Calculated properties

We ran PET-OMat-S (machine-learned potential) on ordered In<sub>0.75</sub>Al<sub>0.25</sub>As<sub>0.75</sub>Sb<sub>0.25</sub> in Pmm2 and found that its cell volume per atom is 29.7 A^3/atom.

When LaGa<sub>3</sub>Al in I4mm is calculated with GGA-PBEsol (remark: without LO-TO splitting), the maximum zone-center phonon frequency (no LO-TO splitting) is 332 cm-1.

We ran GGA-PBEsol on ordered Ga<sub>0.25</sub>Al<sub>1.75</sub>NP in R3m and found that its heat of formation is -0.64 eV/atom.

When L12 AuAg<sub>3</sub> is calculated with r2SCAN meta-GGA (remark: doubtful), the N(E) within ~0.2 eV of E<sub>F</sub> is 0.288 states/eV per atom and the average v<sub>F</sub> is 11.31 10⁵ m/s.

When HfSnSe<sub>2</sub>Te<sub>2</sub> in P-3m1 (-1.2% uniaxial deformation along [0001]) is calculated with rVV10, the cell volume per atom is 28.9 A^3/atom.

We ran TASK on LiAuAs<sub>2</sub> in C2/m and found that its m<sub>h</sub>* (harmonic average over directions) is 0.292 mₑ.

We ran r²SCAN0 on SnSi<sub>2</sub> in P3m1 ((0001) biaxial strain, ε = +1.2%) and found that its calculated E<sub>gap</sub> is 1.39 eV.

We ran GGA-PBEsol on HfZr<sub>2</sub>SSe<sub>5</sub> in P3m1 (remark: doubtful: the gap is so narrow that the bands may be inverted) and found that its electron effective mass m* is 0.43 mₑ.

We ran DFT-LDA on ScSbSe<sub>3</sub> in P2<sub>1</sub>/m (remark: without LO-TO splitting) and found that its maximum zone-center phonon frequency (no LO-TO splitting) is 267 cm-1.

When ordered CdS<sub>0.25</sub>Se<sub>0.25</sub>Te<sub>0.5</sub> in P3m1 is calculated with OFR2, the m<sub>h</sub>* (harmonic average over directions) is 0.208 mₑ.

When ordered CuGa<sub>0.5</sub>Al<sub>0.5</sub> in C2/m is calculated with HSE06 hybrid DFT, the heat of formation is -0.08 eV/atom.

We ran HSE06 hybrid DFT on ordered In<sub>0.5</sub>Ga<sub>0.25</sub>Al<sub>0.25</sub>S in I-4 and found that its cell volume per atom is 25.1 A^3/atom.